## Li2CuO2 (lithium cuprate) (space group Immm)
r²SCAN+U results
3d-projected electron count per Cu site in the occupied bands: 9.2
barycentre of the filled part of the Cu 3d band referenced to the valence band edge E_v: -4.00 eV
2p-projected electron count per O site in the occupied bands: 5.3
barycentre of the filled part of the O 2p band referenced to the valence band edge E_v: -2.93 eV